Computed values

formula, case, functional, remark, result
"the aqueous cleavage of the Zn-O bond of Zn(OH)(H2O)2-OIn(OH)2(H2O) (a cluster model of an oxide of In, Ga, Zn or Sn, such as IGZO or ITO) by oxalic acid", "3 further explicit waters, etchant at 1 mol/L, a path on which the metal first binds the new group", ωB97M-V/C-PCM//B3LYP-D4, "this method missed its lab check; rough, as its top isn't a saddle; the metal has fewer neighbors than in many solids, so may react far more easily than its film; the metal may hold too few waters; ωB97M-V's barriers on metals are below measured ones; forms with a further bridge, which can be much lower, were left out", "Gibbs free energy of activation ΔG‡ at 25 °C for the greatest climb from the reactants or any previously reached minimum 54.7 kJ mol⁻¹; log₁₀(k_TST/s⁻¹) per bond (25 °C, [etchant] = 1 M) 3.2"
CH2 adsorbed on α-cristobalite SiO2(101) with 4.9 single silanols per nm², "coverage 0.61 per nm², intact", rev-vdW-DF2//r2SCAN+rVV10, "the same calculation in r2SCAN+rVV10 missed its lab check; at best metastable, as a reacted form is lower in r2SCAN+rVV10", adsorption energy (negative if bound) -0.89 eV
"amorphous mixed oxide of indium, gallium and zinc in the atomic proportions 10:1:1", "In atom (bonded to 6 O; 3.84 Å from the defect) at an O vacancy (charge 0; the missing O was bonded to 3 In; nearest metals In at 1.3 Å, In at 1.9 Å, In at 2.5 Å, In at 3.6 Å and In at 3.6 Å)", r²SCAN, "such values missed their lab check, which had only other elements; a learned potential made the glass; includes a lasting rearrangement of the glass", ¹¹⁵In quadrupole coupling C_Q (eQV_zz/h) 234 MHz; EFG tensor asymmetry 0.69
a-SiC:H with 42 at.% H (modeled as Si₄₀C₄₄H₆₀), "reaction Si-C + NH3 → Si-NH2 + H-C of one molecule with one Si-C bond, at a representative 1.88 Å Si–C bond, with the attacked Si coordinated by 4 C, and the leaving C by 2 H and 2 Si at 107°, 108° and 111° to that bond", rev-vdW-DF2 on r2SCAN+rVV10 geometries, not checked against measurements; the glass is a bond-switching model, pre-reaction complex (PRC) formation energy from the free gas molecule and the empty glass host -0.30 eV
the aqueous cleavage of the Si-Si bond of SiH2(OH)-SiH2PH2 (a cluster model of phosphorus-doped silicon) by HF, "3 further explicit waters, etchant at 1 mol/L, associative path", PBE0-D3(BJ)/SMD//B3LYP-D4, this method missed its lab check; the change with temperature is unreliable, "log₁₀(k_TST/s⁻¹) per bond (80 °C, [etchant] = 1 M) -1.1"
bare RuAl(110) surface, "F atom (in FS; bonded to S) of reacted SF4 (split into FS (on Ru), F (on Al) and 2 × F (on Al and Ru)), areal coverage of 1.00 per square nanometer", PBEsol ΔSCF on r2SCAN+rVV10 geometries, "its lab check passed, but had no case like this; other products may be lower", F 1s XPS peak position on a Fermi-referenced binding-energy scale calibrated with one measured line 683.69 eV
elementary step Al(CH₃)₂ClI* + * → Al(CH₃)₂I* + Cl* on Al₃Ta(110) with Al termination, -, rev-vdW-DF2, this method missed its lab check; an earlier saddle may be higher, transition-state energy relative to the adsorbed reactant 0.52 eV
the reaction C2H5* → CH3* + CH2* on Pt(111), -, optB88-vdW//rev-vdW-DF2, the same calculation in rev-vdW-DF2 missed its lab check, transition-state energy relative to the adsorbed reactant 1.72 eV